With RPBE//r2SCAN+rVV10, we obtain for the reaction O-H* + TaCl5 → O-TaCl4* + HCl (first ligand exchange) on hydroxylated m-HfO₂(1̄11) (2.3 terminal OH nm⁻², 2.3 bridging OH nm⁻²) (1.31 nm² cell) (remark: r2SCAN+rVV10 missed its lab check on barriers; other bonds change too; the saddle may be that of another motion) an activation barrier (from the adsorbed state) of 1.24 eV, a transition-state energy (relative to the separated reactants) of 0.16 eV, a reverse barrier (from an intermediate) of 0.42 eV and an overall barrier (largest rise from any state to a later one, desorption included) of 1.24 eV.
Calculations on the reaction SiMe2(NMe2)2 → C6H17N2Si* + H* (by C-H scission; SiMe2(NMe2)2 = bis(dimethylamino)dimethylsilane) on bare molybdenum(110) (1.12 nm² cell, gas at 10 Pa) with transition-state theory on optB88-vdW//r2SCAN+rVV10 (remark: r2SCAN+rVV10 missed its lab check on sticking probabilities; with estimated vibrations) yield a log10 of the reverse rate constant in s⁻¹ (250 °C) of 1.8 and a log10 of the reaction probability per collision (250 °C) of 0.0.
Calculations on Os-Al divacancy in OsAl (Pm-3m) with r²SCAN (remark: not checked against measurements; its lowest form is 2 × Os vacancy plus Os on Al's site; a lower path may exist; uses lower magnetic states in which it wasn't relaxed; an unusually large prefactor, for which the harmonic approximation is untested) yield a Vineyard attempt frequency of 4500 THz.
Calculations on SiCl₃F adsorbate on PtSi(011) with Si termination, indexed with axes b < a < c with detailed balance with unit sticking on optB88-vdW//rev-vdW-DF2 (remark: the same calculation in rev-vdW-DF2 missed its lab check on binding energies) yield a log10 of the desorption rate constant in s⁻¹ (200 °C) of 11.5, a log10 of the desorption rate constant in s⁻¹ (300 °C) of 12.2 and a log10 of the desorption rate constant in s⁻¹ (400 °C) of 12.6.
With ωB97M-V//r2SCAN+rVV10, we obtain for the reaction Ga* + 3 F* + H2O(g) → Ga vacancy + GaF2(OH)(g) + HF(g) at a top Ga atom (originally bonded to 3 F and 2 O) on fluorinated β-Ga₂O₃(010) with 11.6 F/nm² (1.37 nm² cell) (remark: r2SCAN+rVV10 missed its lab check on which materials etch; the surface is metastable, as it has a lower form) an overall reaction energy per atom removed of 5.07 eV.
Calculations on antimony on a sulfur site at an I2-type (0001) stacking fault in CdS (#186) (charge -1) with r²SCAN (remark: not checked against measurements) yield a segregation energy (on the site nearest the fault plane, negative if bound, from the side of the polar fault on which the guest's energy is lower) of 0.003 eV and a segregation energy (on the lowest site near the fault, negative if bound, from the side of the polar fault on which the guest's energy is lower) of -0.012 eV.
With r2SCAN+rVV10, we obtain for a free-standing (011) slab of polar orthorhombic (Pca21) ZrO₂ with 4 cation layers (polar axis c, with 1 × (OH⁻ added on the positive face and H⁺ added on the negative face) per 38 Å² cell) (remark: not checked against measurements) a polar displacement in the film's middle as a share of the bulk's (along the bulk's direction) of 96 %, a polar displacement of the cations relative to the anions in the film's middle (in-plane magnitude) of 0.231 Å and a polar displacement of the cations relative to the anions in the film's middle (toward the positive face) of 0.163 Å.
Calculations on Al2O3 (R-3c) (corundum-type structure, in shear on (0001) along [1-100], other stresses relaxed) with RPBE (remark: not checked against measurements) yield an engineering shear strain at the peak stress of 16.3 %.
Calculations on substitutional sodium on the cerium site (Na_Ce) in cubic CeO₂ with r2SCAN with HSE06 band edges (remark: a further charge may be stable) yield a highest stable charge of 1 e and a lowest stable charge of -3 e.
Calculations on copper cluster containing 5 atoms, supported on titanium(0001) (unreacted with the surface) with r2SCAN+rVV10 (remark: this method missed its lab check; a larger cell may hold a lower, longer shape; the slab's magnetism may be an artefact) yield an energy of the heaped or upright form less the flat-lying form of 1.11 eV.
With r2SCAN + Boltzmann transport with electron-phonon scattering, we obtain for NiTaB (#63) (axes c < a < b) (remark: this method missed its lab check on Hall coefficients for a constant mean free path; so anisotropic that a polycrystal's value can lie far from the mean) an ordinary weak-field Hall coefficient at 295 K (negative if electron-like) (field along a) of 4.77 ×10⁻¹⁰ m³/C, an ordinary weak-field Hall coefficient at 295 K (negative if electron-like) (field along b) of 0.008 ×10⁻¹⁰ m³/C, an ordinary weak-field Hall coefficient at 295 K (negative if electron-like) (field along c) of 2.26 ×10⁻¹⁰ m³/C, an ordinary weak-field Hall coefficient at 295 K (negative if electron-like) (averaged over directions) of 2.35 ×10⁻¹⁰ m³/C and a phonon-limited Hall mobility at 295 K (from the means over directions) of 12 cm²/(V s).
With r2SCAN on HSE06 geometries, we obtain for O on N's site next to a vacancy of Al in wurtzite AlN (P63mc) (charge -1, spin 1/2, about C1 symmetry, nucleus: N with 4 Al at 1.88 to 1.90 Å, 2.9 Å from the atom with the most spin) a quadrupole coupling eQVzz/h of ¹⁴N of -0.04 MHz and a net spin on the atom (in its Voronoi cell) of 0.030 electrons.
Calculations on an O atom (bonded to 1 In and 2 Ga; 3.50 Å from the defect) at interstitial H (charge +1; as a hydroxyl; nearest metals Ga at 2.3 Å, Zn at 2.6 Å, Ga at 2.9 Å, In at 3.1 Å and Ga at 3.2 Å) in amorphous InGaZnO_x (In/Ga/Zn molar ratio 2/2/1) with r²SCAN (remark: not checked against measurements; a learned potential made the glass; includes a lasting rearrangement of the glass; without the cell's charged background, about 0.2 eV higher per unit of positive charge; with the core hole its sign may differ) yield an initial-state O 1s binding-energy shift (relative to its element's mean in the defect-free film) of 0.54 eV and an initial-state O 1s binding-energy shift (relative to the same atom without the defect) of 0.37 eV.
Calculations on Ta on Cu's site in Cu (Fm-3m) with LAK + defect scattering theory yield a residual resistivity in the dilute limit of 14.9 μΩ cm per at.%.
Calculations on Ba-substituted perovskite SrTiO₃ (6 Ba on Sr sites per 8 formula units) (one quasi-random cell, stress-free, space group Cm, pseudocubic axes a ≤ b ≤ c) with PBEsol (remark: not checked against measurements; omits the quantum motion that keeps real SrTiO3 non-polar; includes local shifts around the defects) yield a mean polar displacement of Ti along a of 0.085 Å, a mean polar displacement of Ti along b of 0.092 Å and a mean polar displacement of Ti along c of 0.092 Å.
With transition-state theory on optB88-vdW//r2SCAN+rVV10, we obtain for (1-ethyl-1,4-cyclohexadiene)(ethylbenzene)ruthenium adsorbed on a full inhibitor layer of acetylacetone (enol) (bound by Hacac → C5H7O2* + ½ H2; 3.4 per nm²), less one molecule per cell, on clean (100) surface of TiN (1.78 nm² cell) (remark: not checked against measurements; its electronic state is in doubt; with estimated vibrations) a log10 of the rate constant of molecular desorption in s⁻¹ (150 °C) of 9.6, a log10 of the rate constant of molecular desorption in s⁻¹ (250 °C) of 11.5 and a log10 of the rate constant of molecular desorption in s⁻¹ (350 °C) of 12.7.
With ωB97X-D3(BJ), we obtain for gaseous SiF(OH)3⁺ (doublet, cation of: fluorotrihydroxysilane) a lowest Hirshfeld spin population on one hydroxo ligand of 0.00 and a highest Hirshfeld spin population on one hydroxo ligand of 0.49.
With detailed balance with unit sticking on rev-vdW-DF2, we obtain for SiF₃I(ads) on hex. MoSi₂(101̄1) (Si-term.) (remark: this method missed its lab check on binding energies) a log10 of the desorption rate constant in s⁻¹ (200 °C) of 13.0, a log10 of the desorption rate constant in s⁻¹ (300 °C) of 13.5 and a log10 of the desorption rate constant in s⁻¹ (400 °C) of 13.8.
Calculations on the reaction Hf(MeCp)2Me(OMe) → Hf(MeCp)2(OMe)* + Me* (Hf(MeCp)2Me(OMe) = methoxo(methyl)bis(methylcyclopentadienyl)hafnium) on a-WO₃ with 4.1 OH/nm² (W native oxide model) (1.46 nm² cell) with HSE06-D3(BJ)//r2SCAN+rVV10 (remark: not checked against measurements; one patch of a glass that a learned potential made) yield a reaction energy (from the separated reactants to the adsorbed products) of -1.99 eV.
With transition-state theory on r2SCAN+rVV10, we obtain for the reaction MoF6 → MoF5* + F* at a full inhibitor layer of trimethoxy(propyl)silane (bound by Si(nPr)(OMe)3 + H* → SiC5H13O2* + CH4O; 2.8 per nm²), less one molecule per cell, on amorphous SiO₂ with 4.1×10¹⁴ OH/cm² (1.45 nm² cell, gas at 10 Pa) (remark: not checked against measurements; an unconfirmed saddle; one patch of a glass that a learned potential made; the slab has a lower form; with estimated vibrations) a Arrhenius activation energy of the reaction from the adsorbed state (400 °C) of 0.69 eV, a log10 of the prefactor of the reaction from the adsorbed state in s⁻¹ (400 °C) of 11.1, a log10 of the rate constant of the reaction from the adsorbed state in s⁻¹ (400 °C) of 5.9 and a log10 of the forward rate per site in s⁻¹, ignoring the reverse reaction (400 °C) of -2.1.
Calculations on the gas-phase dissociation Ta(CH2Ph)Cl4 → TaCl4 + CH2Ph with ωB97M-V//ωB97X-D3(BJ) (remark: not checked against measurements) yield a bond dissociation energy at 0 K of 1.98 eV.
With HSE06+rVV10 on r2SCAN+rVV10 geometries, we obtain for Ta adatom on a free-standing GaS monolayer containing a single top-layer S vacancy (remark: the same calculation in r2SCAN+rVV10 missed its lab check; the top is a crossing of two electronic states) an energy relative to the free atom (at the transition state for passing through) of -2.17 eV and an energy relative to an adatom on the pristine sheet (at the transition state for passing through) of 0.58 eV.
Calculations on an O atom (bonded to 3 Ga; 3.85 Å from the defect) (the lower in shift of 2 such) at interstitial H (charge +1; as a hydroxyl; nearest metals Ga at 2.4 Å, Ga at 2.6 Å, In at 2.7 Å, Ga at 2.9 Å and Ga at 3.6 Å) in amorphous In-Ga-O with In:Ga = 1:5 with r²SCAN (remark: not checked against measurements; a learned potential made the glass; without the cell's charged background, about 0.2 eV higher per unit of positive charge; with the core hole its sign may differ) yield an initial-state O 1s binding-energy shift (relative to its element's mean in the defect-free film) of -0.22 eV and an initial-state O 1s binding-energy shift (relative to the same atom without the defect) of 0.09 eV.
With optB88-vdW//rev-vdW-DF2, we obtain for the reaction MoO(NH)Cl2* + H* → MoO(NH)Cl* + HCl* on Mo/N-terminated β-Mo2N(001) (remark: this method puts whole depositions too far uphill) a reaction energy (each species adsorbed separately) of 2.26 eV.